Formula & Space group & System & Theory & Remark & Emission width at 300 K (hole capture at charge +3) [eV] \\
\hline
cubic La2O3 & Ia-3 & interstitial Ti & HSE06 & a lower state may be missing; this method missed its lab check on levels & 0.74 \\